Calculated properties

## interstitial Rh in OH-containing a-SiO₂ at one OH group per six Si, in the 0 charge state, mean over the most stable site of each cell
r²SCAN results
remark: this method missed its lab check; the glass is a bond-switching model
distance from Rh to its nearest neighbor: 1.53 Å

## single Rh interstitial in amorphous SiOₓ, x = 1.75, in the +2 charge state, mean over the most stable site of each cell
r²SCAN results
remark: this method missed its lab check; the glass is a bond-switching model
distance from Rh to its nearest neighbor: 2.16 Å

## rhodium interstitial in amorphous Na₂Si₂O₅, in the -1 charge state, mean over the most stable site of each cell
r²SCAN results
remark: this method missed its lab check; a learned potential made the glass
distance from Rh to its nearest neighbor: 2.03 Å